Calculated properties

Q: What does DFT-PBEsol give for orthorhombic platinum silicide Pt₇Si₄ (Imm2) (at 4 GPa)?
A: The density of states within about 0.4 eV of the Fermi level is 0.317 states/eV per atom.

Q: What does rev-vdW-DF2 give for orthorhombic InB₇P₈ (Pmm2)?
A: The density of states within about 0.4 eV of the Fermi level is 0.090 states/eV per atom.

Task: estimate the DFT-PBEsol result for orthorhombic intermetallic PtAu (Imma).
Answer: density of states within about 0.4 eV of the Fermi level 0.723 states/eV per atom

Task: estimate the DFT-PBEsol result for orthorhombic cobalt nickel tin silicide Co₂Ni₂SnSi₇ (Fmm2).
Answer: density of states within about 0.4 eV of the Fermi level 0.233 states/eV per atom

Q: What does DFT-r2SCAN give for orthorhombic vanadium tungsten nitride V₂W₅N₇ (Amm2) (+1.5% shear strain between [010] and [001])?
A: The density of states within about 0.4 eV of the Fermi level is 0.490 states/eV per atom.

Q: What does DFT (LDA) give for trigonal B₂NSb (P3m1) (at 2 GPa) (remark: doubtful: the average over energy may be far from the value at the Fermi level itself, and can even change the other way)?
A: The density of states within about 0.4 eV of the Fermi level is 0.252 states/eV per atom.

Task: estimate the DFT-PBE result for HfZrSi4 (Pmma) (+1% biaxial strain in the (010) plane, other dimensions held).
Answer: density of states within about 0.4 eV of the Fermi level 0.259 states/eV per atom, energy relative to the unstrained cell 3.022 meV/atom and mean in-plane stress, positive in tension 2.899 GPa

Q: What does DFT-r2SCAN give for trigonal hafnium tungsten niobium carbide HfW₄NbC₆ (P3m1) (on the lattice of HfTa4NbC6)?
A: The density of states within about 0.4 eV of the Fermi level is 0.381 states/eV per atom.

Q: What does rSCAN give for tetragonal Ta₅Si₃?
A: The density of states within about 0.4 eV of the Fermi level is 0.352 states/eV per atom.

Q: What does LAK give for trigonal Pb₂Ge₅Si₅ (P3m1) (-1.6% biaxial strain in the (0001) plane)?
A: The density of states within about 0.4 eV of the Fermi level is 0.084 states/eV per atom.

Q: What does PBE+D3(BJ) give for trigonal titanium rhenium molybdenum sulfide Ti₂ReMoS₈ (P3m1) (+6.75% shear strain between [11-20] and [1-100]) (remark: doubtful)?
A: The density of states within about 0.4 eV of the Fermi level is 0.337 states/eV per atom.

Q: What does DFT (LDA) give for monoclinic tin silicide Sn₃Si₅ (Cm) (-1.2% uniaxial strain along [100]) (remark: doubtful)?
A: The density of states within about 0.4 eV of the Fermi level is 0.114 states/eV per atom.

Q: What does DFT-PBE give for eta-Fe₅Si₃ (-3.6% biaxial strain in the (0001) plane)?
A: The density of states within about 0.4 eV of the Fermi level is 0.857 states/eV per atom, the spin polarisation near the Fermi level is -25.60 % and the largest spin moment on one atom is 1.558 μB.
In the lab, unstrained Fe5Si3 (D8_8 (Mn5Si3 type), P63/mcm) shows an ordered moment of 1.05 μB (for Fe, 0 K, 4d site).

Task: estimate the DFT-PBE result for TaNbC (P3m1) (-1.5% uniaxial strain along [0001]).
Answer: density of states within about 0.4 eV of the Fermi level 0.389 states/eV per atom, energy relative to the unstrained cell 4.191 meV/atom and uniaxial stress, positive in tension -6.189 GPa

Q: What does DFT-PBE give for orthorhombic NaSbSTe (Pmm2) (at 2 GPa) (remark: doubtful)?
A: The density of states within about 0.4 eV of the Fermi level is 0.218 states/eV per atom.

Task: estimate the DFT-PBEsol result for hexagonal Laves phase Be₂V (remark: doubtful).
Answer: density of states within about 0.4 eV of the Fermi level 0.691 states/eV per atom

Task: estimate the DFT-PBEsol result for orthorhombic zirconium titanium nitride ZrTi₇N₄ (Amm2) (-3% uniaxial strain along [001], other dimensions held).
Answer: density of states within about 0.4 eV of the Fermi level 0.522 states/eV per atom

Task: estimate the DFT-PBE result for trigonal intermetallic Zr₁₀AlGaSn₆ (P3̄1m).
Answer: density of states within about 0.4 eV of the Fermi level 0.624 states/eV per atom

Task: estimate the PW91 result for RhCo (P-3m1).
Answer: density of states within about 0.4 eV of the Fermi level 1.289 states/eV per atom and largest spin moment on one atom 1.730 μB

Task: estimate the DFT-PBEsol result for orthorhombic titanium tungsten niobium oxide TiW₂NbO₈ (Pmmm) (+3% uniaxial strain along [010], other dimensions held).
Answer: density of states within about 0.4 eV of the Fermi level 0.489 states/eV per atom, energy relative to the unstrained cell 16.99 meV/atom and uniaxial stress, positive in tension 16.30 GPa

Q: What does DFT-PBEsol give for orthorhombic hafnium niobium silicide HfNb₃Si₄ (Pmmn)?
A: The density of states within about 0.4 eV of the Fermi level is 0.486 states/eV per atom.

Q: What does DFT-r2SCAN give for monoclinic hafnium zirconium nitride HfZr₅N₆ (C2/m)?
A: The density of states within about 0.4 eV of the Fermi level is 0.306 states/eV per atom.

Q: What does DFT-PBE give for tetragonal Mn₂Sb?
A: The density of states within about 0.4 eV of the Fermi level is 0.863 states/eV per atom and the largest spin moment on one atom is 3.189 μB.
In the lab, it shows an ordered moment of 3.87 μB (Cu2Sb type, for Mn, Mn II site).

Task: estimate the optB88-vdW result for monoclinic thallium titanium sulfide TlTi₅S₈ (C2/m) (+2.4% biaxial strain in the (001) plane, other dimensions held).
Answer: density of states within about 0.4 eV of the Fermi level 0.703 states/eV per atom

Task: estimate the DFT-PBE result for tetragonal intermetallic LaY₃Al₈ (P4̄m2).
Answer: density of states within about 0.4 eV of the Fermi level 0.530 states/eV per atom

Q: What does DFT-r2SCAN give for hexagonal tungsten molybdenum nitride WMo₂N₃ (P6̄m2) (-2% biaxial strain in the (11-20) plane)?
A: The density of states within about 0.4 eV of the Fermi level is 0.429 states/eV per atom and the mean in-plane stress, positive in tension is -16.50 GPa.

Task: estimate the DFT-PBEsol result for trigonal cobalt nickel oxide CoNi₅O₆ (P3̄m1).
Answer: density of states within about 0.4 eV of the Fermi level 0.310 states/eV per atom, spin polarisation near the Fermi level -57.81 % and largest spin moment on one atom 2.330 μB

Task: estimate the DFT (LDA) result for tetragonal tantalum tungsten molybdenum nitride Ta₃WMo₄N₄ (P4mm) (-0.75% biaxial strain in the (001) plane).
Answer: density of states within about 0.4 eV of the Fermi level 0.297 states/eV per atom

Task: estimate the DFT-PBE result for monoclinic SbGa₇PAs₇ (Cm).
Answer: density of states within about 0.4 eV of the Fermi level 0.102 states/eV per atom

Q: What does AM05 give for V5B2Si (I4/mcm) (+2% biaxial strain in the (001) plane, other dimensions held)?
A: The density of states within about 0.4 eV of the Fermi level is 0.496 states/eV per atom, the energy relative to the unstrained cell is 15.86 meV/atom and the mean in-plane stress, positive in tension is 11.22 GPa.

Q: What does revPBE give for orthorhombic cobalt nickel silicide CoNi₃Si₈ (Pmmm) (+2% biaxial strain in the (001) plane)?
A: The density of states within about 0.4 eV of the Fermi level is 0.228 states/eV per atom.

Task: estimate the GFN1-xTB (tight binding) result for orthorhombic GaB₅N₄As₂ (Amm2).
Answer: density of states within about 0.4 eV of the Fermi level 0.120 states/eV per atom